DFT results

Sr₄BiTe₃ (Pm-3m), point defect I_Te, 1 in 12 | TM (remark: doubtful: it includes the strain energy of another functional's geometry) | substitutional energy: -1.1 eV
Ti₂Si₃ (Fmmm), point defect As_Si (site 1 of 2), 1 in 18 | HSE06 | substitutional energy: 0.0 eV
KH2CoPO5 (Pmn21), As substituting for P, 1 in 4 | rMS-RPBEl (remark: doubtful: it includes the strain energy of another functional's geometry) | substitutional energy: 3.2 eV
GaAlO₂ (R-3m), point defect N_O, 1 in 14 | MS1 (remark: doubtful: it includes the strain energy of another functional's geometry) | substitutional energy: 4.6 eV
SiBi₄Se₇ (P-3m1), point defect Te_Bi (site 1 of 2), 1 in 12 | PET-OMat-S (machine-learned potential) (remark: doubtful: it includes the strain energy of another functional's geometry) | substitutional energy: 1.5 eV
Pt2Al3 (P-3m1), Sn substituting for Al (11-fold site), 1 in 27 | r2SCAN | substitutional energy: 1.5 eV
TaW3Se5Te3 (P3m1), P substituting for Se (site 1 of 5), 1 in 15 | HSE06 (remark: doubtful: it includes the strain energy of another functional's geometry) | substitutional energy: 1.3 eV
PbO₂ (Pnma), point defect Nb_Pb, 1 in 8 | TM (remark: doubtful: it includes the strain energy of another functional's geometry) | substitutional energy: -6.4 eV
SrAu₂Ag₂ (I4/mmm), point defect Cu_Ag, 1 in 10 | PET-MAD-S 1.6 (machine-learned potential) | substitutional energy: 0.4 eV
YNiP₂ (I-4m2), point defect As_P, 1 in 18 | HSE06 | substitutional energy: 0.4 eV
L12 Ni₃Ge, point defect Be_Ni, 1 in 24 | PBEsol | substitutional energy: -0.1 eV
UNi2Ge2 (I4/mmm), Y substituting for U, 1 in 6 | PBEsol | substitutional energy: -1.8 eV
Pb₄Sn₃S₆Se (Cm), point defect Au_Pb (site 1 of 4), 1 in 12 | r²SCAN+rVV10 (remark: doubtful) | substitutional energy: 1.7 eV
LiSrBi (Pnma), point defect Ca_Sr, 1 in 8 | BEEF-vdW | substitutional energy: 0.2 eV
La₃Al₄Si₆ (P-3m1), point defect Ba_La (6-fold site), 1 in 12 | PBEsol | substitutional energy: 0.8 eV
A15 Nb₃Sn (Pm-3n), point defect Au_Nb, 1 in 24 | vdW-DF (remark: doubtful: it includes the strain energy of another functional's geometry) | substitutional energy: 0.0 eV